LiGeBr3 (#161), carriers: both
functional: a calculation of masses (PBEsol's bands fitted to HSE06's, with spin-orbit coupling)
least vertical distance from the electrons' band to the next, near its edge, in HSE06: 0.11 eV
mean hole mass in HSE06: 0.77 mₑ
hole mass in HSE06, in the lightest direction: 0.77 mₑ
hole mass in HSE06, in the heaviest direction: 0.78 mₑ
density-of-states mass of the holes in HSE06: 0.75 mₑ
assured density-of-states mass of the holes in HSE06: 0.75 mₑ

BaZnGeSe4 (#23), carriers: electrons
functional: a calculation of masses (PBEsol's bands fitted to HSE06's, with spin-orbit coupling)
least vertical distance from the electrons' band to the next, near its edge, in HSE06: 2.15 eV

YZnAsO (P4/nmm), carriers: electrons
functional: a calculation of masses (PBEsol's bands fitted to HSE06's, with spin-orbit coupling)
least vertical distance from the electrons' band to the next, near its edge, in HSE06: 0.10 eV

3R-ZrCl2
functional: a calculation of masses (PBEsol's bands fitted to HSE06's, with spin-orbit coupling)
least vertical distance from the electrons' band to the next, near its edge, in HSE06: 0.87 eV

YAuO2 (#194), carriers: electrons
functional: a calculation of masses (PBEsol's bands fitted to HSE06's, with spin-orbit coupling)
least vertical distance from the electrons' band to the next, near its edge, in HSE06: 0.36 eV

CsCaI3 (#194), carriers: both
functional: a calculation of masses (PBEsol's bands fitted to HSE06's, with spin-orbit coupling)
least vertical distance from the electrons' band to the next, near its edge, in HSE06: 0.50 eV
mean hole mass in HSE06: 0.85 mₑ
hole mass in HSE06, in the lightest direction: 0.59 mₑ
hole mass in HSE06, in the heaviest direction: 5.60 mₑ
density-of-states mass of the holes in HSE06: 1.48 mₑ
assured density-of-states mass of the holes in HSE06: 1.48 mₑ

Ag2CdTeI2 (#44), carriers: electrons
functional: a calculation of masses (PBEsol's bands fitted to HSE06's, with spin-orbit coupling)
least vertical distance from the electrons' band to the next, near its edge, in HSE06: 2.07 eV
least vertical distance from the electrons' band to the next, near its edge, in HSE06, up to 5 eV: 2.07 eV

ZrSe2S (P21/m), carriers: electrons
functional: a calculation of masses (PBEsol's bands fitted to HSE06's, with spin-orbit coupling)
least vertical distance from the electrons' band to the next, near its edge, in HSE06: 0.14 eV
least vertical distance from the electrons' band to the next, near its edge, in HSE06, up to 5 eV: 0.14 eV

Mg6SbPN2 (#123), carriers: both
functional: a calculation of masses (PBEsol's bands fitted to HSE06's, with spin-orbit coupling)
least vertical distance from the electrons' band to the next, near its edge, in HSE06: 0.00 eV
mean hole mass in HSE06: 0.27 mₑ
hole mass in HSE06, in the lightest direction: 0.12 mₑ
hole mass in HSE06, in the heaviest direction: 0.68 mₑ
density-of-states mass of the holes in HSE06: 0.34 mₑ
assured density-of-states mass of the holes in HSE06: 0.34 mₑ